Calculated properties

intermetallic HfNiGa [I4mm, tetragonal] by PBEsol (remark: without LO-TO splitting) → highest zone-center phonon frequency 206 cm-1